First-principles data

compound; space group; system; theory; remark; top zone-centre optical mode [cm^-1]
ordered Sc0.25Ga0.5Al0.25N; #10; -; PBEsol; without LO-TO splitting; 701
NaLiTe; #131; -; PBEsol; without LO-TO splitting; 296
ZrPt5; #65; -; r2SCAN; without LO-TO splitting; 203
ZnN6; #5; uniaxial strain ε = +1% along [100]; r2SCAN; without LO-TO splitting; 2234
CrB-type scandium monosilicide; #63; -; CHGNet 0.3.0 (machine-learned potential); without LO-TO splitting; 331
K2Li2SrP2; #166; -; MACE-MPA-0 (machine-learned potential); without LO-TO splitting; 336
ordered Mg0.5Hg0.5Se; #115; +3.6% equibiaxial strain in (001), other strain components zero; r2SCAN; without LO-TO splitting; 245
LiCu2VSe4; #111; -; PBEsol; without LO-TO splitting; 412
InSb2O4Br; #123; -; MACE-MPA-0 (machine-learned potential); without LO-TO splitting; 540
K2Li2PtO4; #12; uniaxial ε_[001] = +1%, ε_⊥ = 0; PBEsol; without LO-TO splitting; 698
ordered Cd0.2Hg0.8Se0.6Te0.4; #44; +0.8% isotropic strain within the (001) plane; r2SCAN; without LO-TO splitting; 165
ordered LaSn0.25Ge0.75; #8; -2% isotropic strain within the (010) plane; PET-OMat-S (machine-learned potential); without LO-TO splitting; 165